Nb4Au (C2/m), (100) surface, 6.7 Å film; DFT (r2SCAN); mean distance to the nearest neighbour: 2.744 Å; distance between the film's outermost nuclei: 5.393 Å; shortest distance between two atoms: 2.744 Å
GaCu₂LaGe(100) (P4/nmm, tetragonal), 6.3 Å slab; DFT (r2SCAN); mean distance to the nearest neighbour: 2.553 Å; distance between the film's outermost nuclei: 4.318 Å; shortest distance between two atoms: 2.335 Å
Sr6Pt2Pd, (10-10) film, about 13 Å thick (on the ordered crystal's own axes), with Ni for the outermost Pt; DFT-PBEsol; mean distance to the nearest neighbour: 2.905 Å; height between the outermost atoms: 10.37 Å; distance from a replaced site to the nearest atom of the rest of the film: 2.835 Å
Co₃TaTi₂(001) (Imma, orthorhombic), 17.6 Å slab; DFT (r2SCAN); mean distance to the nearest neighbour: 2.489 Å; distance between the film's outermost nuclei: 16.13 Å; shortest distance between two atoms: 2.358 Å